Compound	System	Theory	Remark	Removal energy at the easiest site found, with any ligands taken from the surface [eV]
clean adatom/rest-atom reconstructed Si(111)-(2×2) after uptake of 0.7 HCl/nm²	removal of one surface atom as SiCl(g), periodic surface cell, 1.53 nm² in area	RPBE//r2SCAN+rVV10	not checked against measurements; a rebuilt layer, which a real surface needn't reach; an upper bound	5.36